First-principles data

Compound; Symmetry; System; Method; Result
TlInCdGeSe₄; I222; -; MACE-MPA-0 (machine-learned potential); highest phonon frequency at q = 0 for the cell used in the calculation 242.6 cm⁻¹
BaSr₂RuO₅; Imm2; -; SevenNet-0 (machine-learned potential); "highest phonon frequency at q = 0 for the cell used in the calculation 568.4 cm⁻¹; E_mix (ref. Ba₃RuO₅ and Sr₃RuO₅, both Immm) 42.55 meV/atom"
zinc-blende copper monochloride; F4̄3m; -; DFT-PBEsol; highest phonon frequency at q = 0 for the cell used in the calculation 256.8 cm⁻¹
ordered Sn₁.₅Si₀.₅Se₃O; C222; -; MACE-MPA-0 (machine-learned potential); highest phonon frequency at q = 0 for the cell used in the calculation 622.3 cm⁻¹
La₉CoNi₂Bi₃; P3̄m1; -; MACE-MPA-0 (machine-learned potential); highest phonon frequency at q = 0 for the cell used in the calculation 153.6 cm⁻¹
Cs₂SrGe₂Se₄; C2/m; -; SevenNet-0 (machine-learned potential); highest phonon frequency at q = 0 for the cell used in the calculation 210.4 cm⁻¹
FrNaLiP; Pmn2₁; -; PET-MAD-S 1.6 (machine-learned potential); "highest phonon frequency at q = 0 for the cell used in the calculation 320.3 cm⁻¹; E_mix (ref. FrNa₂P and FrLi₂P, both Pmmn) 48.13 meV/atom"
Ga4TeSeS2; -; sheet; PET-MAD-S 1.6+D3(BJ) (machine-learned potential); "highest phonon frequency at q = 0 for the cell used in the calculation 341.1 cm⁻¹; ΔE_mix vs. isostructural 2D Ga₂SeS and 2D Ga₂TeS 9.195 meV/atom"